Tm3U2O10 (C2/m, no. 12) by r²SCAN+U => local magnetic moment on U excluding 4f moments 0.53 μ_B
Nd4FeOS6 (P6_3mc, no. 186) by DFT (r2SCAN) => local magnetic moment on Fe excluding 4f moments 3.40 μ_B
SmTiGe (P4/nmm, no. 129) by DFT (r2SCAN) => local magnetic moment on Sm excluding 4f moments 0.18 μ_B, local magnetic moment on Ti excluding 4f moments 0.74 μ_B, local magnetic moment on Ge excluding 4f moments -0.05 μ_B
Pr3Tl (Pm-3m) by DFT (r2SCAN) => local magnetic moment on Pr excluding 4f moments 0.25 μ_B
Nd5Co21B4 (P6/mmm) by DFT (r2SCAN) => local magnetic moment on B excluding 4f moments -0.08 μ_B
ErAcNpO6 (P-31c, no. 163) by DFT (r2SCAN) => local magnetic moment on Np excluding 4f moments 1.02 μ_B, local magnetic moment on O excluding 4f moments -0.04 μ_B
Ca2TbUO6 (R3, no. 146) by r²SCAN+U => local magnetic moment on U excluding 4f moments 0.90 μ_B
Dy2CuGe4O12 (P-1, no. 2) by DFT (r2SCAN) => local magnetic moment on Cu excluding 4f moments 0.71 μ_B
SmPuSbI2 (P3m1, no. 156) by r²SCAN+rVV10 => local magnetic moment on Pu excluding 4f moments 5.23 μ_B, local magnetic moment on Sb excluding 4f moments -0.06 μ_B
Pr6Fe13Hg (I4/mcm, no. 140) by DFT (r2SCAN) => local magnetic moment on Hg excluding 4f moments 0.10 μ_B
HoGa (Cmcm, no. 63) by DFT (r2SCAN) => local magnetic moment on Ho excluding 4f moments 0.08 μ_B
HoCr2Al20 (Fd-3m) by DFT (r2SCAN) => local magnetic moment on Ho excluding 4f moments 0.04 μ_B, local magnetic moment on Cr excluding 4f moments 1.73 μ_B